Computed values

dissociation of MnS<sub>2</sub>⁻ into MnS⁻ and S in the gas phase / ωB97M-V//ωB97X-D3(BJ) (remark: not checked against measurements; spin-contaminated; a ground state's spin is unsure) / dissociation energy at 0 K: 4.18 eV
amorphous In-Ga oxide (In:Ga = 1:1), O atom (bonded to 1 In and 2 Ga; 3.19 Å from the defect) at an O vacancy holding one H (charge -1; as H on metal; the missing O was bonded to 2 In and 1 Ga; nearest metals Ga at 1.7 Å, In at 2.3 Å, In at 2.4 Å, Ga at 3.1 Å and In at 3.2 Å) / LAK on r2SCAN geometries (remark: such values missed their lab check; a learned potential made the glass; metals trap two of the electrons, and in HSE06 such forms are almost never as stable as charge +1) / electric quadrupole coupling constant C_Q of the O-17 nucleus: 4.00 MHz